| formula | case | method | remark | segregation energy from the film center, negative if favorable [eV per Sr] |
|---|---|---|---|---|
| a free-standing (100) film of 7 cation layers cut from rock salt (Fm-3m) MgO | 3×3 cell, bare, doped with 1 Sr for Mg per 79 Å² cell, dopants in the outermost cation layer | LDA on r2SCAN+rVV10 geometries | the same calculation in r2SCAN+rVV10 missed its lab check | -2.428 |
| free-standing (001) slab of monoclinic (P21/c) Hf₀.₅Zr₀.₅O₂ with 6 cation layers | 2×1 cell with Hf and Zr in alternating planes, unpassivated surfaces, 1 Sr replacing Hf and 1 O vacancy per 53-Å² cell, dopants in cation layer 2 counted from the side with the lower vacuum level before doping | r2SCAN on r2SCAN+rVV10 geometries | the same calculation in r2SCAN+rVV10 missed its lab check; includes a lasting rearrangement of the host | -0.741 |